DFT results

formula, space group, case, theory, remark, volume [Å³ per atom]
cubic AuAg, "Fd3̄m, cubic", -, PET-OMat-S (machine-learned potential), -, 18
hexagonal Ba₃VCr₂O₉, "P6₃/mmc, hexagonal", -, PBE+U, -, 13
BaCaTi2O6, Imm2, -1% biaxial strain in the (001) plane, rigid-ion Morse (force field), doubtful, 12
A15 Mo₃Ge, -, -, DFT (r2SCAN), -, 15